Simulation summary

Crystal; System; Method; Remark; Free energy difference at 25 °C between the two points that fix the ωB97M-V barrier (upper minus lower) [kJ/mol]
aqueous cleavage of the Ga-O bond of Ga(OH)2(H2O)-OSn(OH)3 (a cluster model of an oxide of In, Ga, Zn or Sn, such as IGZO or ITO) by H2O2 (keeping its O-O bond); explicit solvation by 3 further H2O, 1 mol dm⁻³ etchant, mechanism in which the metal first coordinates the new ligand; B3LYP-D4/C-PCM; "this method missed its lab check; the metal has fewer neighbors than in many solids, so may react far more easily than its film; the metal may hold too few waters; ωB97M-V's barriers on metals are below measured ones; forms with a further bridge, which can be much lower, were left out"; 42.9
Si–Si bond breaking by F⁻ attack on SiH(SiH3)2-SiH3 in water (cluster model for Si); no further explicit waters, etchant at 1 mol/L, associative path; B3LYP-D4/C-PCM; "this method missed its lab check; rough, as its top isn't a saddle; with so few waters the barrier may be far off"; 64.8